{"compound": "amorphous Ge0.17As0.39Sb0.11Se0.33", "method": "r2SCAN with HSE06's shift", "remark": "a learned potential made the glass", "refractive index at a wavelength of 1550 nm": 3.586}
{"compound": "amorphous Ge0.23Sb0.38Te0.39", "method": "r2SCAN with HSE06's shift", "remark": "a learned potential made the glass", "refractive index at a wavelength of 1550 nm": 5.264}
{"compound": "amorphous Ga0.17Sb0.32Te0.51", "method": "r2SCAN with HSE06's shift", "remark": "a learned potential made the glass", "refractive index at a wavelength of 1550 nm": 4.317}
{"compound": "amorphous Sb44Se39Te17", "method": "r2SCAN with HSE06's shift", "remark": "a learned potential made the glass", "refractive index at a wavelength of 1550 nm": 4.019}